First-principles data

rock-salt CaS [Fm-3m], (001) surface, 5.6 Å film by GLLB-SC -> theoretical direct band gap 5.178 eV [measured: bulk CaS (NaCl type, Fm-3m): smallest direct gap = 5.34 eV (single crystal, 2 K, direct gap at X point)]
GeO4Zr(001) surface [I41/a], film thickness 5.3 Å by HSE06@PBE -> theoretical direct band gap 5.712 eV